orthorhombic MgPd₂Pt₂ (Immm) by r²SCAN+D3(BJ) -> volume 14.9 Å³ per atom
tetragonal PdPt₂Sc (P4/mmm) by r²SCAN -> density 14.30 g/cm³, mean distance to the nearest neighbour 2.806 Å, mean distance from Sc to its 12 nearest neighbours 2.812 Å
ScTaC2 (R-3m) by PET-OMat-S (machine-learned potential) -> lowest optical phonon at the zone centre (negative if imaginary) 167.8 cm⁻¹
trigonal Ag₅ZrO₃ (P31m) by vdW-DF2 -> formation energy -1.03 eV per atom